Calculated properties

| Crystal | Case | Method | Remark | Hf 4f photoemission peak shift on the binding-energy scale, measured from the mean position inside the monoclinic-phase HfO₂ [eV] | Initial-state part of the Hf 4f shift (relative to the mean line inside the monoclinic HfO2) [eV] | Final-state (screening) part of the Hf 4f shift (relative to the mean line inside the monoclinic HfO2) [eV] |
|---|---|---|---|---|---|---|
| m-HfO₂(001) on a-SiO₂ | Hf atom (bonded to 7 O at 2.04 to 2.26 Å; 6.3 Å into the monoclinic HfO2 from the interface) in a stack | PBEsol ΔSCF on HSE06 geometries | atoms' shifts narrowly missed their lab check; one small model of the interface; the frozen core made Hf's shifts 21% too large in test molecules | 0.00 | 0.00 | 0.00 |